At the DFT-r2SCAN level, P42/nmc-phase Hf0.5Zr0.5O2 whose cation sites are 6.25% Na and whose O sites are 4.69% vacant, the vacancies compensating the dopant (0 GPa, Hf15Zr15Na2O61 quasirandom supercell, single configuration) (remark: not checked against measurements; the tetragonal cell is distorted, and is tetragonal only on average) shows a shortest axis of the pseudocubic unit cell of 5.110 Å, an intermediate edge length of the pseudocubic cell of 5.116 Å and a largest of the three pseudocubic cell lengths of 5.139 Å.

At the DFT-PBEsol level, the band of the Si-O stretch of O bonded to Hf and Si (one mode per cell) at the reacting site after the step O-H* + Si(nPr)Cl3 → O-Si(nPr)Cl2* + HCl on HfO2(-111) (monoclinic, hydroxylated, terminal OH 2.3/nm², bridging OH 2.3/nm²) (1.3 nm² supercell) (remark: not checked against measurements; the product may have lower forms) shows a per-cell infrared absorption intensity for light polarized normal to the surface of 62 km/mol.

At the DFT-r2SCAN level, an O atom (bonded to 2 In and 2 Zn; 3.60 Å from the defect) at interstitial H (charge +1; as a hydroxyl; nearest metals Zn at 2.2 Å, In at 2.5 Å, Zn at 2.5 Å, In at 2.5 Å and In at 2.6 Å) in a-In–Ga–Zn–O with cation ratio In:Ga:Zn = 5:1:6 (remark: not checked against measurements; a learned potential made the glass; without the cell's charged background, about 0.2 eV higher per unit of positive charge; with the core hole its sign may differ) shows a ΔE_B(O 1s, initial state) with respect to the pristine-film O average of 0.17 eV and a change in the atom's initial-state O 1s binding energy on introducing the defect of 0.45 eV.

At the DFT-HSE06 level, a Li_Ga-Sn_Ga pair in beta-Ga2O3 (#12) (charge 0, spin 1/2, on the Ga site with 6 O at a mean 2.00 Å and the Ga site with 6 O at a mean 2.00 Å, about C1 symmetry, nucleus: Ga with 6 O at 1.93 to 2.05 Å, 2.05 Å from the atom with the most spin) (remark: the isotropic part lacks core polarization) shows a ⁶⁹Ga isotropic hyperfine coupling of -44.7 MHz and an anisotropic part (A∥ − a_iso)/2 of the ⁶⁹Ga hyperfine interaction of -0.46 MHz.

At the LAK on r²SCAN geometries level, GaAs (F-43m) with Ca on 3.12% of the Ga sites (6.9×10²⁰ cm⁻³) (periodic array of neutral dopants, at the undoped r2SCAN lattice, no spin-orbit coupling) (remark: not checked against measurements) shows a VBM position above E_F of 0.156 eV and a conduction band edge energy measured from the Fermi level of 1.534 eV.

According to r²SCAN+rVV10, the etch step CF4(g) → CF3 (on 1 Mg and 1 O) + F (on 1 Mg), with the surface's Mg-O parted (CF4 breaking its C-F bond) on clean MgO(100) (1.41 nm² supercell) has a vibrational zero-point correction to ΔE‡ with respect to the pre-reaction adsorption complex of -0.08 eV, a ZPE correction to the transition-state energy relative to the separated reactants of -0.05 eV, a zero-point energy correction to the adsorption energy prior to reaction of 0.02 eV and a zero-point term in the energy of reaction, referenced to the separated reactants of 0.01 eV.

According to rev-vdW-DF2, an ordered monolayer of the phosphonic acid C11H25O4P (R-PO(OH)2 → RPO3H* + H*, R = 11-hydroxyundecyl, H* on a surface anion) on bare rutile SnO2(110) (2.33 molecules per nm², 1 per cell) (remark: sensitive to the slab's thickness; protons moved, so the layer isn't quite the equation's product) has a number of gauche defects in the chains of 0 per cell, an average number of bonds anchoring the adsorbate to the surface of 2 per molecule and an average O(molecule)–Sn(surface) bond distance of 2.06 Å.

According to LAK on r²SCAN geometries, an O atom (bonded to 3 In and 1 Zn; 3.88 Å from the defect) at an O vacancy holding one H (charge -1; as H on metal; the missing O was bonded to 3 In and 1 Zn; nearest metals In at 1.8 Å, In at 2.1 Å, Zn at 2.2 Å, In at 2.3 Å and Ga at 3.2 Å) in amorphous In-Ga-Zn oxide (In:Ga:Zn = 2:1:1) (remark: such values missed their lab check; a learned potential made the glass; it may ionize in a larger cell; metals trap two of the electrons, and in HSE06 such forms are almost never as stable as charge +1) has a ¹⁷O quadrupolar coupling constant C_Q of 3.09 MHz.

At the DD-PBE0 on HSE06 geometries level, a Nb_Zr-F_i pair in monoclinic O2Zr (#14) (charge -2, spin 1, about C1 symmetry, nucleus: Nb with 7 O at 2.07 to 2.35 Å, part of the defect and with the most spin) (remark: transition-metal guests' couplings missed their lab check; the orbital term is left out, and may be large) shows an axial part (A∥ − A_iso)/2 of the niobium-93 hyperfine tensor of 18.3 MHz.

At the ωB97M-V/SMD//B3LYP-D4 with no outer waters level, aqueous [Ce(C6H4O2)2(H2O)4]⁻ (distorted dodecahedral, doublet, ligand bound by 4 phenolic O; ligand, in any protonation state: catecholate) shows a HOMO energy of -7.055 eV, an orbital energy of the possibly diffuse LUMO of 0.542 eV, a ΔG_solv (implicit solvent) of -318.6 kJ mol⁻¹ and a molecular dipole moment referenced to the center of mass of 10.22 D.

At the ωB97M-V//r²SCAN+rVV10 level, the reaction Y(dmae)* + Hdmae(g) → Y(dmae)2* + H* (on O) (dmae = 2-dimethylaminoethoxide) at a top Y atom (originally bonded to 5 O) on clean bixbyite Y2O3(111) (surface unit cell of 1.94 nm²) (remark: not checked against measurements; a state may be metastable) shows an energy change on ligand uptake of -2.20 eV.

At the r²SCAN-D4//ωB97X-D3(BJ) level, the homogeneous gas-phase protolytic reaction between ScHCl2 and H2 producing ScH2Cl and HCl (remark: the same calculation in ωB97M-V missed its lab check on transition metals' reaction enthalpies) shows a Δ_rH(298 K) of 227.0 kJ mol⁻¹.

According to r²SCAN ΔSCF on r²SCAN+rVV10 geometries, an O atom (bonded to C; O-C 1.15 Å; one of 2 alike) of intact adsorbed Mo(CO)6 on bare C54-TiSi2(001) (coverage 0.64 per nm²) (remark: its lab check passed, but had no case like this; the thin slab distorts; the surface is metastable, as it has a lower form; at best metastable, as a reacted form is lower; a charge-transfer final state, so the main line may lie higher) has an E_B(O 1s) (E_F = 0, calibrated to one experimental line) of 532.72 eV.

According to DFT-r2SCAN, an O atom (bonded to 1 In, 1 Ga and 1 Zn; 3.06 Å from the defect) at an O vacancy holding one H (charge +1; as H on metal; the missing O was bonded to 1 Ga and 3 Zn; nearest metals Zn at 1.7 Å, Zn at 2.1 Å, Ga at 2.7 Å, Zn at 2.7 Å and Ga at 3.5 Å) in a-In–Ga–Zn–O with cation ratio In:Ga:Zn = 1:3:6 (remark: not checked against measurements; a learned potential made the glass; without the cell's charged background, about 0.2 eV higher per unit of positive charge; with the core hole its sign may differ) has a ΔE_B(O 1s, initial state) with respect to the pristine-film O average of -0.04 eV and a change in the atom's initial-state O 1s binding energy on introducing the defect of 0.28 eV.

According to DD-r²SCAN + one-dimensional multiphonon theory with HSE06 coupling, an Al_Ti center in anatase O2Ti (overall spin moment 1 μB when the defect charge is 0, 0 μB when it is -1) (remark: the same atoms are lower as another defect; other routes probably dominate; such values missed their lab check badly, and real capture can be far faster) has an electron trapping cross-section at 300 K, direct multiphonon mechanism, trap charge 0 before capture of 2.7e-21 cm².

According to PBEsol ΔSCF on r²SCAN+rVV10 geometries, a C atom (bonded to 2 H, N and C) of intact adsorbed (3-aminopropyl)triethoxysilane on F-terminated amorphous SiO2 (4.1 F nm⁻²) (adsorbed at an areal density of 0.69/nm²) (remark: its lab check passed, but had no case like this; one small patch, and a learned potential made the glass; the surface is metastable, as it has a lower form) has a C 1s core ionization energy (relative to the vacuum level of the surface with no adsorbate, calibrated using one experimental peak) of 291.83 eV.

At the r²SCAN with semicore states level, an O atom (bonded to 2 Ga and 2 Zn at 1.85 to 2.40 Å) in amorphous gallium zinc oxide with an atomic Ga:Zn ratio of 1:1 (quenched sample no. 5, free of defects) (remark: such values missed their lab check; a learned potential made the glass; the sign means little, as η is near 1) shows a ¹⁷O quadrupolar coupling constant C_Q of 3.94 MHz.

At the DFT-HSE06 level, C on O's site with added H near the interface of amorphous SiO2 on amorphous InGaZnO4 (1.7 Å into the amorphous InGaZnO4 from interface 1) (remark: one site in one model; one charge is only metastable; the passivant doesn't stay bonded at the defect; a nearby site is lower; a lower state of another sort isn't counted; includes a wider rearrangement of the stack; an unsure charge correction; its depth differs with its charge; this method missed its lab check) shows a thermodynamic charge-state transition energy (+7/+5) measured from the valence band top of amorphous InGaZnO4 of 2.72 eV and a thermodynamic charge-state transition energy (+7/-1) measured from the valence band top of amorphous InGaZnO4 of 2.71 eV.

According to harmonic transition-state theory on r²SCAN+rVV10//rev-vdW-DF2, the step NH3* + O* → NH2* + OH* on Rh(111) with a preadsorbed O coverage of 9.9 nm⁻² (1.01 nm² surface supercell) (remark: the same calculation in rev-vdW-DF2 missed its lab check on clean surfaces' barriers; the layer rearranges into a higher form than its reference, and a lower one may exist; the search may have missed a lower arrangement of the layer; the slab's lower magnetic state isn't used) has a lg(k_f/s⁻¹) at 200 °C, site-normalised, unit coverages of -2.9, a lg(k_f/s⁻¹) at 300 °C, site-normalised, unit coverages of -0.1 and a lg(k_f/s⁻¹) at 400 °C, site-normalised, unit coverages of 1.8.

According to DD-PBE0 on HSE06 geometries, a S_C-Ti_Si pair in 4H-CSi (4H polytype, charge +1, spin 1/2, on the quasi-cubic site of C and the quasi-cubic site of Si, about Cs symmetry, nucleus: S with 3 Si at 2.17 to 2.19 Å and 1 Ti at 2.39 Å, part of the defect, 2.39 Å from the atom with the most spin) (remark: not fully relaxed) has a ³³S nuclear quadrupole coupling constant of 8.11 MHz and a Voronoi spin population of the atom of 0.033 electrons.

At the ωB97X-D3(BJ) level, an intermediate species in the vapor-phase oxidative addition W(CO)5 + GeH4 → WH(GeH3)(CO)5 (singlet state, old and new bonds both present) shows a relative entropy at 298 K and 1 bar (vs. separated reactants) of -133.9 J/(mol K) and a Hirshfeld fragment charge (first reactant) of -0.06 e.

According to rev-vdW-DF2, a γ-TiAl(110) slab with one Rh-for-Al substitution in the top atomic layer of its Al-terminated surface ((hkl) based on the 4-atom cell) (remark: this method missed its lab check on pure metals) has a Rh-for-Al substitution energy vs. solid rhodium and aluminum of -0.45 eV and a ΔE_seg (this site minus the equivalent site at 5.5 Å depth) of 0.14 eV.

According to HSE06 at r²SCAN's lattice, a B_Ga-O_As pair in AsGa (charge +1, Cs symmetry, local vibrational mode: the 2nd highest of 4) (remark: the structure may be metastable in r2SCAN) has a harmonic mode frequency ω (64-site supercell, Brillouin zone sampled at one point) of 560 1/cm.

At the harmonic transition-state theory on optB88-vdW//rev-vdW-DF2 level, the reaction Ru(chd)(CO)* → Ru(chd)* + CO* on Ru/Si-terminated CsCl-type RuSi(110) precovered with 14.4 Si per nm² (0.97 nm² cell, chd: 1,3-cyclohexadiene) (remark: the same calculation in rev-vdW-DF2 missed its lab check on clean surfaces' barriers; the surface itself rearranges; the saddle has no imaginary mode on a rigid slab) shows a log10 k_f(200 °C) in s⁻¹ of -2.2, a log10 k_f(300 °C) in s⁻¹ of 0.3 and a log10 k_f(400 °C) in s⁻¹ of 2.1.